First-principles data

At the rSCAN level, Ti₆AlSn (P-6m2) (1/1 SL) (remark: doubtful: it includes the strain energy of another functional's geometry) shows an E_f of -0.31 eV/atom.